orthorhombic YSc2Cu intermetallic (space group Cmcm, No. 63) was studied in r2SCAN+rVV10, where its electronic DOS in a window of about ±0.2 eV centered on the Fermi energy equals 0.947 states/eV per atom. Within r²SCAN, a bromine-for-oxygen substitution (BrO) in rutile RuO2 (1 in 16) is found to have an energy of substitution of 4.0 eV.